Calculated properties

P on C's site at the C core of the Lomer edge dislocation in SiC (F-43m) (Burgers vector 1/2⟨110⟩, line along ⟨110⟩, glide plane (001), core structure: 5/7 ring, one defect per 12.3 Å of line) was studied in r²SCAN (remark: the crystal between the cell's cores is strongly sheared), where its d_min(P–X) in bulk, X = any neighboring atom, charge state +1 equals 2.15 Å and its net charge on the phosphorus atom from Löwdin population analysis, for the bulk defect with total charge +1 equals -0.09 e.

Within r²SCAN, phosphorus on the antimony sublattice at the Sb-core 90° Shockley partial dislocation in GaSb (F-43m) (Burgers vector 1/6⟨112⟩, line along ⟨110⟩, glide plane (111), core structure: glide set, with the double-period reconstruction, one defect per 17.3 Å of line) is found to have a P nearest-neighbour distance at the dislocation core (q = 0) of 2.36 Å, a Löwdin atomic charge of P at the dislocation core (defect charge state 0) of -0.04 e, a lowest-energy site to core center distance (q = 0) of 4.9 Å and a percentage excess in Voronoi volume, in the pristine core, at its preferred site in charge state 0 of -5.3 %.